Calculated properties

At the r²SCAN on HSE06 geometries level, a V_Si-H_i pair in β-carborundum (3C polytype, charge -1, spin 1, about C3v symmetry, nucleus: C with 1 H at 1.10 Å and 3 Si at 1.86 Å, 3.31 Å from the atom with the most spin) shows a net unpaired spin inside the atomic Voronoi polyhedron of 0.006 electrons.

At the DD-PBE0 on HSE06 geometries level, a Zn_Si-O_i pair in c-elemental silicon (charge -1, spin 1/2, about Cs symmetry, nucleus: Si with 4 Si at 2.36 to 2.37 Å, 3.87 Å from the atom with the most spin, mean of 2 alike) shows a net unpaired spin inside the atomic Voronoi polyhedron of 0.027 electrons.